Calculated properties

gas-phase dissociation GaH2(NMe2)⁻ → GaH2 + NMe2⁻ by ωB97M-V//ωB97X-D3(BJ) (remark: not checked against measurements; the ion is at best metastable) => dissociation energy at 0 K 2.89 eV
2H-MoSe2 (P63/mmc) with As on 6.25% of the Se sites (2.0×10²¹ cm⁻³), bulk layered crystal, periodic array of neutral dopants, at the undoped r2SCAN+rVV10 lattice, no spin-orbit coupling by HSE06 on r2SCAN+rVV10 geometries (remark: not checked against measurements) => energy shift on doping of the lowest component of the split conduction band minimum 0.059 eV, spectral weight of the lowest sublevel of the split CBM 88 %, shift of the second-lowest split CBM level upon doping 0.142 eV, spectral weight (split conduction band edge, 2nd-lowest level) 8 %
acetylacetone (enol) adsorbed on fluorinated β-Ga2O3(010), with 2.9 terminal F and 8.7 bridging F per nm², adsorbed as the whole molecule, 0.73 per square nanometre by ωB97M-V//r2SCAN+rVV10 (remark: not checked against measurements; the surface is metastable, as it has a lower form) => E_ad (negative values indicate attraction to the surface) -2.06 eV
a-InGaZnO4 (cooling rate 3 K/ps), Ga atom (bonded to 4 O; 3.60 Å from the defect) at interstitial H (charge -1; as a hydroxyl; nearest metals Ga at 2.4 Å, In at 2.7 Å, Ga at 2.7 Å, In at 2.9 Å and Ga at 3.2 Å) by LAK on r2SCAN geometries (remark: such values missed their lab check; a learned potential made the glass; it may ionize in a larger cell; metals trap two of the electrons, and in HSE06 such forms are almost never as stable as charge +1) => ⁷¹Ga quadrupolar coupling constant C_Q 17.3 MHz
(-121) twin boundary of monoclinic HfO2 by r²SCAN => radius of the largest interstitial hole, to the nearest nucleus 2.50 Å
adsorbate-free Si0.75Ge0.25(001)-(2×1) with its in-plane lattice constrained to that of Si (−1.0%), reaction PH3(g) → PH2* + H* (dissociative adsorption; PH2 goes to the Si atom and H to the Ge atom) at the two atoms of one dimer (bare Si and bare Ge), 2.36 nm² slab cell by r2SCAN+rVV10 (remark: this method missed its lab check on barriers; one random arrangement of the alloy) => transition-state energy relative to the adsorbed state 0.88 eV, saddle-point energy relative to the separated reactants -0.43 eV, activation energy of the reverse reaction 1.47 eV
5-cation-layer free-standing (001) slab of α-PbO2-structured GeO2 (Pbcn), indexed with a = 4.3 Å, b = 5.3 Å, c = 4.8 Å, no adsorbates by r2SCAN+rVV10 (remark: not checked against measurements) => in-plane surface stress τ in the direction of the 4.30 Å cell vector (positive in tension) -0.94 N/m, in-plane surface stress normal to the 4.30 Å lattice vector (positive = tensile) -5.67 N/m, magnitude of the surface shear stress along the 4.30 Å cell edge 0.00 N/m
amorphous indium-gallium oxide (1:1 In:Ga), In atom (bonded to 6 O; 3.78 Å from the defect) at an O vacancy holding two H (charge +2; as one H on metal and a hydroxyl; the missing O was bonded to 1 In and 2 Ga; nearest metals In at 2.0 Å, Ga at 2.2 Å, Ga at 2.2 Å, Ga at 3.2 Å and In at 3.3 Å) by r²SCAN (remark: such values missed their lab check, which had only other elements; a learned potential made the glass; the structure isn't a minimum in HSE06) => QCC C_Q for In-115 140 MHz, electric field gradient asymmetry parameter 0.67
gas-phase dissociative attachment (e + Ru(OH)2 → OH⁻ + Ru(OH)) by CCSD(T)//ωB97X-D3(BJ) (remark: not checked against measurements) => thermodynamic energy threshold E_thr at 0 K 2.36 eV
transition state of the gas-phase protolysis Rh(C2H4)2Cp + HI → Rh(C2H4)2I + CpH, reaction path with 2S+1 = 1 by ωB97X-D3(BJ) => incipient H–C bond distance 1.28 Å, Mayer bond order of the forming H-C bond 0.53
elementary step CCHCHCC* → CHCHCC* + C* on IrAl(110) with mixed Al/Ir termination by rev-vdW-DF2 (remark: not checked against measurements) => ΔE_r (each adsorbed species calculated separately) 0.93 eV
reaction HF* → F* + H* on Si-terminated tetragonal MoSi2(112) precovered with 14.5 F per nm², simulation cell of 1.24 nm² in the surface plane by harmonic transition-state theory on RPBE//rev-vdW-DF2 (remark: the surface itself rearranges; an adsorbed state may be short-lived; the layer has a lower arrangement that the search missed; the layer rearranges into a higher form than its reference, and a lower one may exist; may include a further rebuilding of the surface) => decadic logarithm of the forward rate coefficient in s⁻¹ at 200 °C 0.9, decadic logarithm of the forward rate coefficient in s⁻¹ at 300 °C 2.8, decadic logarithm of the forward rate coefficient in s⁻¹ at 400 °C 4.1
isolated In atom on H–Si(111) with one H bonded to every outermost Si atom, no reaction with the surface by GGA-PBEsol (remark: the same calculation in r2SCAN+rVV10 missed its lab check) => adsorption energy relative to the isolated gas-phase atom (positive = exothermic) 1.09 eV
amorphous In-Ga oxide (In:Ga = 1:5), Ga atom (bonded to 5 O at 1.89 to 2.14 Å), defect-free, quenched sample 2 by r²SCAN (remark: such values missed their lab check; a learned potential made the glass) => ⁷¹Ga quadrupolar coupling constant C_Q -20.4 MHz, electric field gradient asymmetry parameter 0.42
Si(CH3)2 adsorbed on Mo(110) by rev-vdW-DF2 => nearest surface Mo distance from adsorbate Si 2.51 Å, nearest surface Mo distance from adsorbate C 2.63 Å, longest C-H bond length in the adsorbate 1.13 Å, longest C-Si bond length in the adsorbate 1.94 Å
intermediate minimum on the potential energy surface for the gas-phase ligand exchange Ga(CH3)3 + AlCl3 → Ga(CH3)2Cl + Al(CH3)Cl2, singlet, with both the reactant and the product bonds by r2SCAN-D4//ωB97X-D3(BJ) (remark: not checked against measurements) => enthalpy relative to the separated reactants at 298 K -105.1 kJ mol⁻¹
gas-phase OH elimination from Os(OH)4⁻ yielding Os(OH)3⁻ by ωB97M-V//ωB97X-D3(BJ) (remark: not checked against measurements; a ground state's spin is unsure) => dissociation energy at 0 K 4.46 eV
α-cristobalite SiO2(101) with 4.9 Si-H per nm², reaction Si-H* + MoOCl4 → Si-Cl* + MoHOCl3, 1.63 nm² cell, gas at 10 Pa by transition-state theory on ωB97M-V//r2SCAN+rVV10 (remark: r2SCAN+rVV10 missed its lab check on sticking probabilities) => Arrhenius activation energy at 250 °C, relative to the adsorbed state 1.14 eV, log10 of the surface reaction rate constant relative to the adsorbed state, k in s⁻¹, T = 250 °C 1.2, base-10 logarithm of the reverse rate coefficient in s⁻¹ at 250 °C -3.9, log10 of the reaction probability per surface collision at 250 °C -11.4
asymmetric Σ17 (1 -5 5)/(-7 -1 1) boundary between fluorite CoSi2 grains misoriented by 61.9° with oxygen in interstitial boundary sites, site at rank 41 of 77 in descending stability according to a machine-learned interatomic potential, solute atoms per area 0.99 nm⁻² by PBEsol + Landauer transport (remark: the same calculation in r2SCAN missed its lab check on pure metals' clean boundaries; may depend on the cell's size; may not be converged) => additional specific resistance due to the solute 0.34 fΩ m², specific resistance 3.20 fΩ m², ⟨R⟩ for electrons impinging from the (1 -5 5) grain 72.1 %, ⟨R⟩ for electrons impinging from the (-7 -1 1) grain 71.9 %, ballistic Landauer conductance per unit area 0.2249 ×10¹⁵ S/m²
TiSi2 in Fddd, manganese in an interstitial position (Mn_{i}) by r²SCAN (remark: not checked against measurements) => E_sol(Mn) vs. bulk Mn 2.39 eV
a Ge dangling bond (backed by three Ge) near the interface of HfO2 on Ge(001), 0.6 Å into the Ge from interface 2, the lower (001) face of Ge against HfO2, Fermi level at the VBM of Ge, against H2 molecules by HSE06 (remark: one site in one model; not checked against measurements) => formation energy starting from the H-saturated site, charge state q = +1 1.13 eV, formation energy starting from the H-saturated site, charge state q = 0 0.84 eV, formation energy starting from the H-saturated site, charge state q = -1 0.80 eV
amorphous phase of In-Ga-Zn-O with 2:1:2 cation stoichiometry, O atom (neighbours In at 2.12 Å (which has 5 O), In at 2.16 Å (6 O), In at 2.21 Å (6 O), In at 2.25 Å (7 O)), sample 1, generated by quenching, no defect introduced, smeared by 1 eV, energy axis anchored to the peak position measured for ZnO by r2SCAN with half a core hole (remark: such values missed their lab check; a learned potential made the glass) => O K-edge XANES onset energy at σ = 0.25 Mb 531.60 eV, O K-edge XAS centroid (528–548 eV) 538.63 eV, energy position of peak 1 of 3 in the O K-edge X-ray absorption near-edge structure 533.6 eV, O K-edge absorption peak energy (2nd of 3 peaks) 539.0 eV, photon energy at the 3rd of 3 O K-edge absorption maxima 546.8 eV
AlClF2* → AlF2* + Cl* on the Al-terminated RuAl(100) surface by rev-vdW-DF2 => breaking Al-Cl bond distance at the TS 3.40 Å, TS imaginary mode frequency with a frozen slab (absolute value) 34 cm^-1, Bader charge on the adsorbate in the transition state (net) -1.89 e, ZPE difference between transition state and initial state -0.04 eV
the reaction chd* → cyclo[CH2CHCHCHCHCH]* + H* on Ru(0001), chd: 1,3-cyclohexadiene by harmonic transition-state theory on rev-vdW-DF2 (remark: this method missed its lab check on barriers) => decadic logarithm of the forward rate coefficient in s⁻¹ at 200 °C 13.0, decadic logarithm of the forward rate coefficient in s⁻¹ at 300 °C 13.1, decadic logarithm of the forward rate coefficient in s⁻¹ at 400 °C 13.1, log10 of the reverse rate constant in s⁻¹ at 300 °C, per site at unit coverages 5.3, log10 of the reactive sticking coefficient at 300 °C 0.0
gas-phase dissociative electron attachment e⁻ + GeMe2I → GeMeI + CH3⁻ by PBE0-D3(BJ)//ωB97X-D3(BJ) (remark: not checked against measurements) => thermodynamic energy threshold E_thr at 0 K 1.87 eV
YCu2Ge2 in I4/mmm, structure optimized with r2SCAN by r2SCAN + Boltzmann transport with a constant relaxation time (remark: this method missed its lab check on Hall coefficients for a constant mean free path) => ordinary R_H at 295 K (H ∥ a, low-field limit, negative if electron-like) 1.08 ×10⁻¹⁰ m³/C, low-field ordinary Hall coefficient R_H at 295 K for B ∥ c 0.076 ×10⁻¹⁰ m³/C, ordinary ⟨R_H⟩ (295 K, B → 0, orientation average) 0.746 ×10⁻¹⁰ m³/C
8-formula-unit perovskite SrHfO3 cell containing 1 Hf in place of Sr and 1 vacant Sr site, lowest arrangement found, stress-free, space group Pmm2, pseudocubic axes a ≤ b ≤ c by LDA (remark: not checked against measurements) => lattice parameter along the a axis 3.975 Å, lattice parameter b 4.013 Å, cell length c 4.035 Å, formula-unit volume 64.37 Å^3, average cation–anion–cation bond angle between linked octahedra 152.5 degrees
SrTiO3 crystallized in a perovskite lattice, (001) film clamped to the lattice of SrRuO3, space group Cc, pseudocubic axes a ≤ b by GGA-PBEsol (remark: not checked against measurements; its symmetry isn't settled) => lattice parameter along the a axis 3.900 Å, lattice parameter b 3.900 Å, cell length c 3.883 Å, formula-unit volume 59.06 Å^3, average cation–anion–cation bond angle between linked octahedra 170.3 degrees
CH3 adlayer on the Ni-terminated δ-Ni2Si(100) surface (lattice parameters b < a < c), simulation cell of 1.05 nm² in the surface plane by rev-vdW-DF2 => work function at a coverage of 1.0 per nm² 4.67 eV, mean Bader partial charge summed over each adsorbate, at 1.0 adsorbates per square nanometer -0.57 e, work function at a coverage of 3.8 per nm² 4.08 eV, mean Bader partial charge summed over each adsorbate, at 3.8 adsorbates per square nanometer -0.59 e, work function at a coverage of 5.7 per nm² 3.90 eV, mean Bader partial charge summed over each adsorbate, at 5.7 adsorbates per square nanometer -0.50 e
gas-phase dissociative ionization e⁻ + SnMe3(dmp) → SnMe3⁺ + dmp + 2 e⁻, dmp: 3-dimethylaminopropyl by PBE0-D3(BJ)//ωB97X-D3(BJ) (remark: not checked against measurements) => thermodynamic energy threshold E_thr at 0 K 9.09 eV
gaseous Mo(allyl)⁻, quintet, anion of: (allyl)molybdenum by ωB97M-V//ωB97X-D3(BJ) (remark: a ground state's spin is unsure) => quintet → septet electronic energy change ΔE_el 0.20 eV
(Mg, V) co-doped layered hexagonal AlN with 16.7% Mg and 8.33% V on the cation sites, layers held flat, stress-free, Al36Mg8V4N48 SQS supercell, one configuration by GGA-PBEsol (remark: not checked against measurements) => relative energy (wurtzite phase = 0) 107.3 meV per formula unit